DFT results

Crystal	System	Functional	Remark	Result
OH-terminated Si(111) (one OH per surface Si atom)	band of the O-H stretch of weakly hydrogen-bonded OH bonded to Si (one mode per cell) at the reacting site after the step O-H* + HfCl4 → O-HfCl3* + HCl, lateral cell size 1.2 nm²	r2SCAN+rVV10	an idealized termination; the product may have lower forms	harmonic wavenumber 3603 cm-1; harmonic wavenumber with D in place of H 2625 cm-1
a rearranged form of amorphous Al2O3 with OH, after adsorbing 1.8 HF per nm²	1.11 nm² cell	r2SCAN+rVV10	a rebuilt layer, which a real surface needn't reach; from a provisional projection; one patch of a glass that a learned potential made	mean ICOHP of the intact back bonds to O before the modification (surface Al bonded to 1 F of the added atoms) -5.21 eV; mean ICOHP of the intact back bonds to O after the modification (surface Al bonded to 1 F of the added atoms) -5.20 eV
amorphous In-Zn oxide (In:Zn = 5:1)	In atom (neighbours O at 2.00, 2.05, 2.09 and 2.13 Å; nearest metal Zn at 3.16 Å; 3.96 Å from the defect) at interstitial H (charge +1; as a hydroxyl; nearest metals In at 2.6 Å, In at 2.7 Å, In at 2.8 Å, In at 2.9 Å and In at 3.1 Å)	HSE06 ΔSCF on r2SCAN geometries	not checked against measurements; a learned potential made the glass; without the cell's charged background, about 0.2 eV higher per unit of positive charge	core-level In 3d binding-energy shift (relative to its element's mean in the defect-free film) 0.15 eV
amorphous In-Ga-Zn-O (In:Ga:Zn = 1:2:1)	O atom (bonded to 1 In and 2 Ga; 3.02 Å from the defect) at an O vacancy holding one H (charge -1; as H on metal; the missing O was bonded to 2 Ga and 1 Zn; nearest metals Ga at 1.4 Å, Ga at 2.1 Å, Zn at 2.6 Å, Ga at 2.9 Å and Ga at 3.1 Å)	DFT (r2SCAN)	not checked against measurements; a learned potential made the glass; it may ionize in a larger cell; metals trap two of the electrons, and in HSE06 such forms are almost never as stable as charge +1; without the cell's charged background, about 0.2 eV higher per unit of positive charge; with the core hole its sign may differ	initial-state O 1s binding-energy shift (relative to its element's mean in the defect-free film) -0.33 eV; initial-state O 1s binding-energy shift (relative to the same atom without the defect) -0.11 eV
P42/nmc tetragonal ZrO2 containing 3.12% gallium and 3.12% vanadium on the metal sites	zero external stress, random alloy modelled by one Zr30GaVO64 SQS	DFT (PBEsol)	the same calculation in r2SCAN+rVV10 missed its lab check	mean static permittivity (at fixed strain) 45.5; lowest principal static permittivity (at fixed strain) 21.3; middle principal static permittivity (at fixed strain) 56.1; highest principal static permittivity (at fixed strain) 59.0
vacancy-compensated Y-doped HfO2 (monoclinic, P21/c) with 12.5% Y on cation sites and 3.12% vacancies on O sites	+2% biaxial strain relative to the polar phase's (111) plane, lowest-energy orientation for this phase, one Hf28Y4O62 SQS cell	HSE06 on r2SCAN+rVV10 geometries	not checked against measurements	energy relative to the polar Pca21 film 17.7 meV per formula unit
decomposition of adsorbed Si2H6 to adsorbed SiH3SiH2 and adsorbed H on silicon-terminated NiSi2(111) with 15.6 preadsorbed silicon atoms per square nanometer	simulation cell of 1.15 nm² in the surface plane	rev-vdW-DF2	this method missed its lab check on clean surfaces' barriers	activation barrier from the adsorbed reactant 0.71 eV; energy of the transition state relative to the gas-phase reactant 0.39 eV
reaction Co(iPr-amd)2* → Co(CH3CH(CH3)NC(CH2)NCH(CH3)CH3)(iPr-amd)* + H* on Si-terminated CoSi2(111) precovered with 6.1 H per nm²	1.49 nm² cell, iPr-amd: N,N'-diisopropylacetamidinate	optB88-vdW//rev-vdW-DF2	the same calculation in rev-vdW-DF2 missed its lab check on clean surfaces' barriers; any barrier to entering the layer is left out	energy of the transition state relative to the gas-phase reactant -1.37 eV